We ran HSEsol on orthorhombic CsAuSb [Cmcm, No. 63] and found that its formation energy from the elements is -0.48 eV atom⁻¹.
When monoclinic Fe2TiO5 [Cc, No. 9] is calculated with r2SCAN+rVV10, the maximum atomic magnetic moment μ_max is 3.81 Bohr magnetons, the spontaneous magnetization is 0.00 T and the E(lowest non-FM order) − E(FM) is -225 meV per magnetic atom.